Simulation summary

Ta<sub>3</sub>Zr<sub>2</sub>Ge<sub>4</sub> (11-3) (space group P2<sub>1</sub>/c, no. 14) was studied in r²SCAN, where its E<sub>surf</sub> equals 1.94 J/m^2.